Calculated properties

formula, space group, case, theory, remark, result
Ta6Hf2SiGe3, C2, -, r2SCAN+rVV10, doubtful: it includes the strain energy of another functional's geometry, ΔHf -0.48 eV/atom
Li6AsSb, P-6m2, -, DFT (r2SCAN), -, hole effective mass mh* harmonically averaged over directions 0.432 m0; VRH shear modulus G 27.29 GPa; modulus of elasticity (Hill average) 63.96 GPa; stiffness matrix element C11 81.09 GPa; stiffness matrix element C12 18.64 GPa
TiCuPbH6, F-43m, -, DFT-PBEsol, -, mass density 5.671 g/cm^3; mean nearest-neighbour (NN) spacing 1.846 Å; a 7.245 Å; mean distance d_avg of the 12 nearest atoms from the Pb site 2.562 Å
NiCuGaAl, F-43m, -, DFT-PBEsol, -, lowest optical-branch frequency at the BZ center (negative for an imaginary mode) 134.6 cm⁻¹
SbSeBr, P63mc, -, r2SCAN+D3(BJ), -, compression modulus 24 GPa
InCoRuZr, F-43m, -, MACE-MPA-0 (machine-learned potential), -, VRH shear modulus G 71.29 GPa; modulus of elasticity (Hill average) 185.1 GPa; stiffness matrix element C11 225.8 GPa; stiffness matrix element C12 116.9 GPa; stiffness matrix element C44 85.33 GPa; Poisson's ratio (Hill) 0.299
ordered Si0.2Ge0.8, R-3m, "biaxially strained by +2% in the (11-20) plane, cell otherwise fixed", hybrid DFT (HSE06), -, mean nearest-neighbour (NN) spacing 2.456 Å; smallest first-neighbour distance of silicon 2.433 Å; longest Si–X distance (X = first-shell neighbor) 2.455 Å
chalcopyrite CdGeAs2, -, under biaxial strain of -1.2% in the (100) plane, DFT (r2SCAN), -, strain energy per atom 2.110 meV/atom; average in-plane stress (σxx + σyy)/2 (tensile > 0) -1.091 GPa